According to RPBE on rescaled r2SCAN geometries, a free-standing 0.62 nm thick (111) film of copper (space group Fm-3m) (thickness: 3 atomic layers, adsorbate: H (ordered, top side only), coverage: 9 atoms/nm²) (remark: not checked against measurements) has an energy of adsorption per hydrogen atom from 1/2 H₂, negative when bound, neglecting zero-point vibrations of -0.04 eV. At the RPBE on rescaled r2SCAN geometries level, a free-standing 0.63 nm thick (100) film of Mo (space group Im-3m) (4 atomic layers, with 10.1 H atoms/nm² adsorbed in an ordered layer on the top face) (remark: not checked against measurements) shows an energy of adsorption per hydrogen atom from 1/2 H₂, negative when bound, neglecting zero-point vibrations of -0.48 eV. At the DFT (r2SCAN) level, a free-standing 0.75 nm thick (101) film of copper dialuminide (space group I4/mcm) (12-atomic-layer slab, Al-terminated on both sides, unrelaxed spacing of 0.34 Å to the subsurface Cu layer, ordered H adlayer of 4.3 atoms/nm² on the top surface) (remark: not checked against measurements) shows an energy of adsorption per hydrogen atom from 1/2 H₂, negative when bound, neglecting zero-point vibrations of -0.40 eV. According to RPBE on rescaled r2SCAN geometries, a free-standing 1.77 nm thick (001) film of NbAs (space group I41md) (12 atomic layers, unlike faces with the top one Nb-terminated, with 8.3 H atoms/nm² adsorbed in an ordered layer on the top face) (remark: not checked against measurements) has an energy of adsorption per hydrogen atom from 1/2 H₂, negative when bound, neglecting zero-point vibrations of -0.58 eV. At the RPBE on rescaled r2SCAN geometries level, a free-standing 3.04 nm thick (110) film of nickel monoaluminide (space group Pm-3m) (thickness: 15 atomic layers, adsorbate: H (ordered, top side only), coverage: 8.6 atoms/nm²) (remark: not checked against measurements) shows an energy of adsorption per hydrogen atom from 1/2 H₂, negative when bound, neglecting zero-point vibrations of -0.16 eV. At the RPBE on rescaled r2SCAN geometries level, a free-standing 0.8 nm thick (0001) film of molybdenum phosphide (space group P-6m2) (ordered array of 5.5 hydrogen adatoms per nm² on the upper face of 5 atomic layers ending in molybdenum on both sides) (remark: not checked against measurements) shows an energy of adsorption per hydrogen atom from 1/2 H₂, negative when bound, neglecting zero-point vibrations of -0.70 eV. At the RPBE on rescaled r2SCAN geometries level, a free-standing 3.11 nm thick (111) film of iridium (space group Fm-3m) (thickness: 14 atomic layers, adsorbate: H (ordered, top side only), coverage: 7.8 atoms/nm²) (remark: not checked against measurements) shows an energy of adsorption per hydrogen atom from 1/2 H₂, negative when bound, neglecting zero-point vibrations of -0.34 eV. According to DFT (r2SCAN), a free-standing 1.9 nm thick (110) film of ruthenium aluminide (space group Pm-3m) (thickness: 9 atomic layers, adsorbate: H (ordered, top side only), coverage: 7.9 atoms/nm²) (remark: not checked against measurements; for the clean film: magnetic here, unlike the bulk, perhaps spuriously) has an energy of adsorption per hydrogen atom from 1/2 H₂, negative when bound, neglecting zero-point vibrations of -0.78 eV. According to PBEsol on rescaled r2SCAN geometries, a free-standing 0.78 nm thick (001) film of molybdenum disilicide (space group I4/mmm) (6-atomic-layer slab, Si-terminated on both sides, unrelaxed spacing of 1.29 Å to the subsurface Mo layer, ordered H adlayer of 9.7 atoms/nm² on the top surface) (remark: not checked against measurements) has an energy of adsorption per hydrogen atom from 1/2 H₂, negative when bound, neglecting zero-point vibrations of -0.57 eV. At the DFT (r2SCAN) level, a free-standing 0.62 nm thick (111) film of nickel disilicide (space group Fm-3m) (6-atomic-layer slab, Si-terminated on both sides, unrelaxed spacing of 0.78 Å to the subsurface Ni layer, ordered H adlayer of 8 atoms/nm² on the top surface) (remark: not checked against measurements; magnetic here, unlike the bulk, perhaps spuriously) shows an energy of adsorption per hydrogen atom from 1/2 H₂, negative when bound, neglecting zero-point vibrations of -0.22 eV. At the DFT (r2SCAN) level, a free-standing 0.61 nm thick (111) film of cobalt disilicide (space group Fm-3m) (6-atomic-layer slab, Si-terminated on both sides, unrelaxed spacing of 0.77 Å to the subsurface Co layer, ordered H adlayer of 8.2 atoms/nm² on the top surface) (remark: not checked against measurements) shows an energy of adsorption per hydrogen atom from 1/2 H₂, negative when bound, neglecting zero-point vibrations of -0.40 eV. According to DFT (r2SCAN), a free-standing 0.77 nm thick (100) film of nickel monosilicide (space group Pnma) (12-atomic-layer slab, Si-terminated on both sides, unrelaxed spacing of 0.87 Å to the subsurface Ni layer, ordered H adlayer of 5.4 atoms/nm² on the top surface) (remark: not checked against measurements) has an energy of adsorption per hydrogen atom from 1/2 H₂, negative when bound, neglecting zero-point vibrations of -0.50 eV.